Computed values

According to DFT-HSE06, K3La3S3TeSe2 [Cm, #8] (remark: doubtful: it includes the strain energy of another functional's geometry) has an enthalpy of mixing ΔH_mix from the R3m end members KLaSSe and KLaSTe of 3.902 meV per atom.